Computed values

PBEsol run on MgZnGeSi2O8 (Cm) finished: mixing energy relative to Zn2GeSi2O8 and Mg2GeSi2O8 in the C2/m structure = 0.061 meV/atom